Computed values

Task: estimate the r²SCAN+rVV10 result for monoclinic (P21/c) ZrO2 with Se on 3.12% of the anion sites (stress-free, Zr32O62Se2 cell).
Answer: average effective coordination number of Zr 6.6, average bond distance of Zr to its bonded neighbors 2.153 angstrom, average effective coordination number of O 3.4, average bond distance of O to its bonded neighbors 2.150 angstrom, average effective coordination number of Se 3.6 and average bond distance of Se to its bonded neighbors 2.599 angstrom

Q: What does r²SCAN+rVV10 give for SrZrO₃ perovskite (2 N_O + 1 O vacancy per 8 f.u.) (most stable arrangement identified, P1 cell fully relaxed at 0 GPa) (remark: not checked against measurements)?
A: The effective CN of Zr atoms is 5.7, the largest deviation of Zr from its ideal lattice site is 0.16 angstrom, the largest deviation of O from its ideal lattice site is 0.58 angstrom and the largest deviation of N from its ideal lattice site is 0.47 angstrom.